Computed values

When the reaction Al(N(CH3)2)3* → Al(N(CH3)2)2* + N(CH3)2* on Al/Ni-terminated NiAl(110) precovered with 1.2 iPr-dad per nm² (1.64 nm² cell, iPr-dad: 1,4-diisopropyl-1,4-diazabutadiene) is calculated with harmonic transition-state theory on RPBE//rev-vdW-DF2 (remark: may be too fast, as any rise to the separated fragments isn't counted; the reactant is unbound in this method, so this means little), the log10 of the rate constant of the forward reaction in s⁻¹ at 200 °C is 2.8, the log10 of the rate constant of the forward reaction in s⁻¹ at 300 °C is 4.6 and the log10 of the rate constant of the forward reaction in s⁻¹ at 400 °C is 5.9.
When Nb on Dy's site in Dy2O3 in Ia-3 (on the 8a site with 6 O neighbours at a mean 2.28 Å, with the pure elements as reservoirs) is calculated with HSE (remark: a hybrid suits this metal reservoir poorly; the guest's 4f shell is frozen; not checked against measurements), the formation energy ΔEf with the Fermi level at the center of the bandgap is 1.23 eV, the thermodynamically stable charge state at EF = E_VBM + Eg/2 is 2 e, the formation energy at the VBM for charge state +2 is -4.23 eV, the formation energy at the VBM for charge state +1 is -0.63 eV, the formation energy at the VBM for charge state 0 is 3.90 eV and the formation energy at the VBM for charge state -1 is 9.05 eV.
We ran r²SCAN on a neutral missing iridium atom in IrSi in No. 62 (chemical potentials bounded by the elemental phases or spontaneous vacancy formation, competing compounds not considered) (remark: not checked against measurements) and found that its formation energy under Ir-rich conditions is 1.83 eV and its formation energy under Si-rich conditions is 0.37 eV.
When the reaction Y-O + NH3 → Y-NH2 + H-O of one molecule with one Y-O bond in Y2O3 glass (one typical reaction site, bond length 2.16 Å, first shell of the attacked Y: 6 O, of the leaving O: 4 Y at 87°, 100° and 105° to the bond) is calculated with r²SCAN+rVV10 (remark: a learned potential made the glass; other bonds change too; the attacked bond doesn't fully break; includes a lasting rearrangement of the glass), the change in zero-point energy from the isolated gas molecule and empty glass to the transition state is 0.01 eV.
We ran transition-state theory on PBEsol on a single Zn adatom at an A step (with a square microfacet) of Ru(0001) (remark: the same calculation in r2SCAN+rVV10 missed its lab check on barriers) and found that its on-terrace surface-diffusion hopping rate per path at 25 °C is 4.4e+10 s⁻¹.
When a calcium dopant on an aluminum site neighboring hydrogen in an interstitial position in sapphire (Al2O3) (charge +2, spin 1, about C1 symmetry, nucleus: Al with 6 O at 1.80 to 2.12 Å, 5.85 Å from the atom with the most spin) is calculated with PBEsol on HSE06 geometries (remark: the sign means little, as η is near 1), the quadrupole coupling constant CQ(²⁷Al) is -6.33 MHz.
When a barium dopant on a hafnium site neighboring a niobium dopant on a hafnium site in monoclinic HfO2 in No. 14 (minimum-energy configuration at every charge state) is calculated with HSE (remark: the pair may not be bound; not checked against measurements), the defect relaxation volume in charge state -3 at EF = E_VBM is 21.6 Å^3 and the trace of the relaxation volume tensor for q = -3, EF at the CBM is 21.4 Å^3.
We ran ωB97X-D3(BJ) on the reactant-side complex (gas-phase ligand exchange, WO2Cl2 + AlH(CH3)2 → WH(O)2Cl + Al(CH3)2Cl) (singlet state) and found that its W–Cl distance (bond broken in the reaction) is 2.30 Å, its W-Cl Mayer bond order (bond broken by the reaction) is 1.09, its Al–H distance (bond broken in the reaction) is 1.87 Å, its Al-H Mayer bond order (bond broken by the reaction) is 0.26, its tungsten–hydrogen distance for the bond that the reaction forms is 1.80 Å and its Mayer bond order for the tungsten–hydrogen bond established in the course of the reaction is 0.66.
When a single Rh adatom at a triangular-microfacet step edge (B step) on the (0001) face of Hf is calculated with r²SCAN+rVV10 (remark: this method missed its lab check on metal adatoms; the slab's magnetism may be an artefact), the atomic adsorption energy at the ascending step edge, relative to the free atom (negative if bound) is -7.346 eV.
When Sc on Hf's site in HfSiO4 in I41/amd (charge 0, spin 1/2, about C1 symmetry, nucleus: Sc with 8 O at 2.08 to 2.71 Å, part of the defect, 2.71 Å from the atom with the most spin) is calculated with PBEsol on HSE06 geometries (remark: a lower, rearranged state exists), the atomic spin population (Voronoi partitioning) is -0.001 electrons.
We ran HISS + transition-state theory with r²SCAN prefactors on V_O in amorphous In-Ga-Zn-O (In:Ga:Zn = 1:3:2 at. ratio) (168-atom model no. 2) (remark: a learned potential made the glass; not checked against measurements) and found that its base-10 logarithm of the diffusivity prefactor D0 in cm²/s in the +2 charge state, 100–400 °C is -0.9.
When a surface Zr atom (bonded to 6 O and H; 1.8 Å below the adsorbate-free surface's top heavy atom) beside intact adsorbed SiH2(NEt2)2 on OH-terminated m-ZrO2(-111) (4.5 bridging OH nm⁻²) (surface coverage 0.75 nm⁻²) is calculated with HSE06 ΔSCF on r²SCAN+rVV10 geometries (remark: its lab check passed, but had no case like this; a bond of the surface opens; less sure for a transition metal in a compound), the ΔBE(Zr 3d5/2) vs. the substrate peak is 0.10 eV.
When Sn adatom at a close-packed Ir(100) step is calculated with transition-state theory on PBEsol with r²SCAN+rVV10's prefactor (remark: the same calculation in r2SCAN+rVV10 missed its lab check on barriers), the on-terrace surface-diffusion hopping rate per path at 25 °C is 0.31 s⁻¹, the on-terrace surface-diffusion hopping rate per path at 100 °C is 120 s⁻¹, the on-terrace surface-diffusion hopping rate per path at 250 °C is 110000 s⁻¹ and the on-terrace surface-diffusion hopping rate per path at 400 °C is 5e+06 s⁻¹.
We ran HISS on interstitial O in the near-interface region of the Al2O3/GaN(0001) system (2.2 Å into the GaN from interface 1, the Ga face, (0001), of GaN against Al2O3, bonded to 4 Ga at charge +2, bonded to 3 Ga at charge -2) (remark: one site in one model; not converged with the cell's size; the same calculation in HSE06 missed its lab check) and found that its Fermi level position above the GaN VBM where the stable charge state changes between 0 and -2 is 3.15 eV.
We ran HISS on Mg on Al's site in rhombohedral LaAlO3 in R-3c (net spin 2 μB at charge +1 and 1 μB at charge 0) and found that its mass-weighted atomic displacement between the relaxed +1 and 0 charge states is 2.96 amu^½ Å and its maximum atomic displacement between charge states +1 and 0 is 0.21 Å.
When H solute in the Σ19 (331)/[1-10] symmetrical tilt grain boundary of fcc Cu (solute concentration at the boundary of 1 atom/1.11 nm²) is calculated with r²SCAN (remark: this method missed its lab check), the segregation energy at the most stable site, relative to an interstitial site in bulk Cu (negative = favorable segregation) is -0.26 eV.
When a Si atom (bonded to 3 O at 1.59 to 1.90 Å and 1 Si at 2.35 Å; bonded to the added O; at the Si0.75Ge0.25/SiO2 interface at the channel's upper face) at a Si dangling bond (backed by one Ge, one O and one Si) with added O (charge +1; 0.2 Å into the Si0.75Ge0.25 from the Si0.75Ge0.25/SiO2 interface at the channel's upper face) in a stack of HfO2/SiO2 on s-Si0.75Ge0.25(001) (pseudomorphic to Si) is calculated with r²SCAN ΔSCF on HSE06 geometries (remark: atoms' shifts narrowly missed their lab check; one small model of the interface; the alloy is an ordered stand-in; the defect has rebonded away from its first site; the frozen core made Si's shifts 12% too large in test molecules), the ΔBE(Si 2p) vs. the interior average of defect-free Si0.75Ge0.25 is 3.00 eV.
When R3m γ-InSe with 2% Si_In (Si concentration 3.4×10²⁰ cm⁻³) (bulk layered host, neutral dopants in periodic supercell geometry at the site neighboring 3 Se and 1 In (bottom half of the layer in z), lattice held at undoped r2SCAN+rVV10 values, site sym. 3m, w/o SOC) is calculated with r²SCAN on r²SCAN+rVV10 geometries (remark: not checked against measurements; another form is close in energy, and other methods may prefer it), the doped-to-undoped band velocity ratio at the Fermi surface, corrected for supercell band folding is 0.93, the unfolded spectral weight at the Fermi level is 92 %, the Si character of the band at the Fermi surface is 3.5 % and the band weight on replaced host atom (undoped, at FS) is 1.5 %.
When a Zn atom (bonded to 4 O at 1.88 to 2.12 Å) in amorphous Ga-Zn mixed oxide with a molar Ga-to-Zn ratio of 1:1 (sample 6, generated by quenching, no defect introduced) is calculated with LAK on r²SCAN geometries (remark: such values missed their lab check; a learned potential made the glass), the ⁶⁷Zn quadrupolar coupling constant C_Q is 26.6 MHz.
We ran HSE06 on r²SCAN geometries on an In atom (neighbours O at 2.10, 2.12, 2.19, 2.22, 2.22 and 2.29 Å; nearest metal Zn at 2.97 Å; 5.39 Å from the defect) at an O vacancy holding one H (charge 0; as H on metal; the missing O was bonded to 1 In and 2 Zn; nearest metals Zn at 1.9 Å, In at 2.2 Å, Zn at 2.2 Å, In at 2.8 Å and Zn at 3.1 Å) in amorphous In-Ga-Zn oxide (In:Ga:Zn = 2:1:3) (remark: not checked against measurements; a learned potential made the glass; it may ionize in a larger cell; this method's Ga and In couplings were 30 to 70% too small in two measured radicals; the isotropic part lacks core polarization; this form is never the stable one in HSE06) and found that its ¹¹⁵In Fermi contact hyperfine coupling is 74.5 MHz, its smallest-magnitude principal value of the ¹¹⁵In hyperfine tensor is 71.7 MHz, its middle eigenvalue of the In-115 hyperfine matrix (ordered by magnitude) is 72.0 MHz and its ¹¹⁵In hyperfine coupling tensor principal component (largest in magnitude) is 79.8 MHz.
When the reactant complex of the gas-phase ligand exchange ScCp2Cl + Al(CH3)3 → Sc(CH3)CpCl + Al(CH3)2Cp (singlet state) is calculated with ωB97X-D3(BJ), the entropy minus the summed entropies of the isolated reactants, all at 1 bar and 298 K is -214.9 J/(mol K), the internuclear distance R(Cl–Al) of the additional bond between the two reactant fragments is 2.28 Å, the Mayer bond order of the additional Cl–Al bond between the two reactants is 0.58 and the net charge of the first reactant fragment from Hirshfeld population analysis is 0.13 e.
When CoAl in No. 221 (under [100] uniaxial tensile stress) is calculated with r²SCAN (remark: run without spin, though a magnetic state lies lower at the highest stress; past the first instability in r2SCAN), the lateral strain ε_lat normal to the plane containing the load axis and [010] at 57.5% longitudinal tensile strain is -11.0 %, the lateral strain ε_lat normal to the plane containing the load axis and [010] at 60% longitudinal tensile strain is -11.1 %, the lateral strain ε_lat normal to the plane containing the load axis and [010] at 62.5% longitudinal tensile strain is -11.3 %, the lateral strain ε_lat normal to the plane containing the load axis and [010] at 65% longitudinal tensile strain is -11.5 %, the lateral strain ε_lat normal to the plane containing the load axis and [010] at 67.5% longitudinal tensile strain is -11.5 % and the lateral strain ε_lat normal to the plane containing the load axis and [010] at 70% longitudinal tensile strain is -11.7 %.
When a short-circuited RuAl(110)/wurtzite ZnO(0001)/RuAl(110) capacitor (8 cation layers, CsCl-type RuAl pseudomorphic to the film, single ferroelectric domain, abrupt junctions) is calculated with r²SCAN+rVV10 (remark: not checked against measurements; the electrode is strained by up to 6.2%; an electrode reconstructed), the out-of-plane lattice strain in the center of the film relative to bulk under the same in-plane strain is 0.3 %.
We ran RPBE on ScN in No. 225 (under [100] uniaxial tensile stress) (remark: past the first instability in r2SCAN) and found that its σ_true at 5% tensile strain is 11.3 GPa, its σ_true at 7.5% tensile strain is 14.6 GPa, its σ_true at 10% tensile strain is 16.9 GPa, its σ_true at 12.5% tensile strain is 18.3 GPa, its σ_true at 15% tensile strain is 19.0 GPa and its σ_true at 17.5% tensile strain is 19.3 GPa.